Calculated properties

crystal; symmetry; case; functional; remark; surface energy [J/m2]
intermetallic CoAg(11-20); R-3m; 5.3 Å thick layer; DFT (PBE); doubtful: it includes the strain energy of another functional's geometry; 1.4